Calculated properties

Ta5VMo4 in P4/mmm, (101) surface, 9.4 Å film
functional: BEEF-vdW
density of states N(E) averaged over approximately EF ± 0.2 eV: 1.035 states/eV per atom

SnPd₆Te₂ in P6̄2m
functional: r2SCAN
density of states N(E) averaged over approximately EF ± 0.2 eV: 0.408 states/eV per atom

Cr₂NiS₄ in C2/m, (001) slab, 15.4 Å slab
functional: PBEsol
density of states N(E) averaged over approximately EF ± 0.2 eV: 0.579 states/eV per atom
degree of spin polarisation around EF: 13.59 %
largest local magnetic moment (spin contribution): 2.329 μ_B

FeMn₂ in C2/c, (001) slab, 3.9 Å slab
functional: r2SCAN+rVV10
density of states N(E) averaged over approximately EF ± 0.2 eV: 1.063 states/eV per atom

NiVGe in P2₁/m, (010) slab, 10.1 Å slab
functional: vdW-DF3-opt2
density of states N(E) averaged over approximately EF ± 0.2 eV: 0.786 states/eV per atom

AuPd₂V in R3m
functional: HSE06
density of states N(E) averaged over approximately EF ± 0.2 eV: 0.675 states/eV per atom
mean magnitude of the group velocity on the Fermi surface: 5.509 10⁵ m/s

BaYPt2 in P4/mmm, (110) surface, 7.5 Å film
functional: LDA
remark: doubtful
density of states N(E) averaged over approximately EF ± 0.2 eV: 0.567 states/eV per atom

MgLaIrGe2 in I-4m2, (100) surface, 12.5 Å film
functional: PBEsol
density of states N(E) averaged over approximately EF ± 0.2 eV: 0.556 states/eV per atom

RhMnHf₂ in Fm3̄m, (110) slab, 9.0 Å slab
functional: EV93
density of states N(E) averaged over approximately EF ± 0.2 eV: 0.728 states/eV per atom
degree of spin polarisation around EF: -45.37 %
largest local magnetic moment (spin contribution): 2.673 μ_B

Ga₃RhCa₃Ge₂ in P6̄2m, (101̄0) slab, 5.9 Å slab
functional: PBEsol
density of states N(E) averaged over approximately EF ± 0.2 eV: 1.006 states/eV per atom

La₂PTe in R3m, (112̄0) slab, 17.0 Å slab
functional: HSE06
density of states N(E) averaged over approximately EF ± 0.2 eV: 0.456 states/eV per atom

FeRu₂Ta in Fm3̄m, (110) slab, 6.5 Å slab
functional: PBEsol
density of states N(E) averaged over approximately EF ± 0.2 eV: 0.972 states/eV per atom
degree of spin polarisation around EF: -10.85 %
largest local magnetic moment (spin contribution): 2.950 μ_B

Sn2Se3 in R-3m, sheet, 2 layers
functional: LDA (VWN)
density of states N(E) averaged over approximately EF ± 0.2 eV: 0.423 states/eV per atom

PtTmP in P6̄m2
functional: HSE06
density of states N(E) averaged over approximately EF ± 0.2 eV: 1.238 states/eV per atom
degree of spin polarisation around EF: -79.26 %
largest local magnetic moment (spin contribution): 1.381 μ_B

SnNbHf₂S₈ in P2/m, 2D sheet, 2L
functional: r2SCAN+D3(BJ)
density of states N(E) averaged over approximately EF ± 0.2 eV: 0.264 states/eV per atom

Ni₄Pt₄CoFe in P4mm, (110) slab, 5.6 Å slab
functional: HSE06
density of states N(E) averaged over approximately EF ± 0.2 eV: 0.268 states/eV per atom
degree of spin polarisation around EF: -34.72 %
largest local magnetic moment (spin contribution): 3.447 μ_B

Cr₄W₃V in P4/mmm
functional: HSEsol
density of states N(E) averaged over approximately EF ± 0.2 eV: 0.470 states/eV per atom

PtNp in Cmcm, (010) slab, 5.1 Å slab
functional: rMS-RPBEl
density of states N(E) averaged over approximately EF ± 0.2 eV: 2.806 states/eV per atom
degree of spin polarisation around EF: 75.55 %
largest local magnetic moment (spin contribution): 3.802 μ_B

TaZr₂Ge₂ in P4/mbm, (100) slab, 3.5 Å slab
functional: r2SCAN+SOC
density of states N(E) averaged over approximately EF ± 0.2 eV: 1.252 states/eV per atom

Rh₂W in I4₁/amd, (101) slab, 7.6 Å slab
functional: LDA
density of states N(E) averaged over approximately EF ± 0.2 eV: 0.928 states/eV per atom

In₃Ir₂ in P3̄m1, (0001) slab, 11.0 Å slab
functional: WC
density of states N(E) averaged over approximately EF ± 0.2 eV: 0.562 states/eV per atom

In₃Te in P4/mmm
functional: WC
remark: doubtful
density of states N(E) averaged over approximately EF ± 0.2 eV: 0.279 states/eV per atom

Sn₄NiLa₂ in Amm2, (110) slab, 6.4 Å slab
functional: HSE06
density of states N(E) averaged over approximately EF ± 0.2 eV: 0.234 states/eV per atom

Mo₆Ta in R3̄m, (0001) slab, 6.4 Å slab
functional: vdW-DF2
density of states N(E) averaged over approximately EF ± 0.2 eV: 1.095 states/eV per atom

InRh₅Ta₄ in P4/mmm, (101) slab, 8.5 Å slab
functional: r2SCAN
density of states N(E) averaged over approximately EF ± 0.2 eV: 0.782 states/eV per atom

Fe4CoPd2Ni in P4mm, (110) surface, 5.6 Å film
functional: r2SCAN
density of states N(E) averaged over approximately EF ± 0.2 eV: 0.628 states/eV per atom
degree of spin polarisation around EF: -55.22 %
largest local magnetic moment (spin contribution): 3.379 μ_B

Ag3Sn, (0001) film, about 7 Å thick, with Bi for the outermost Sn
functional: PBEsol+D3
remark: doubtful
density of states N(E) averaged over approximately EF ± 0.2 eV: 0.321 states/eV per atom

Sn₂GaNb₅ in C2/c, (100) slab, 10.6 Å slab
functional: rev-vdW-DF2
density of states N(E) averaged over approximately EF ± 0.2 eV: 0.863 states/eV per atom

Al₄RhIr, (010) surface slab, ≈7-Å-thick layer with the outermost Al substituted by Ni, indices in the ordered crystal's lattice basis
functional: PBEsol
density of states N(E) averaged over approximately EF ± 0.2 eV: 1.204 states/eV per atom
degree of spin polarisation around EF: -29.86 %
largest local magnetic moment (spin contribution): 0.315 μ_B

Pt2Cu in Cmcm, (100) surface, 7.5 Å film
functional: LDA
density of states N(E) averaged over approximately EF ± 0.2 eV: 1.198 states/eV per atom

Cu₂LiSi in Fm3̄m, (110) slab, 6.0 Å slab
functional: HSE12s
density of states N(E) averaged over approximately EF ± 0.2 eV: 0.333 states/eV per atom

MnAg3Se4 in I-42m, (100) surface, 11.7 Å film
functional: AM05
density of states N(E) averaged over approximately EF ± 0.2 eV: 0.460 states/eV per atom
degree of spin polarisation around EF: 51.55 %
largest local magnetic moment (spin contribution): 3.240 μ_B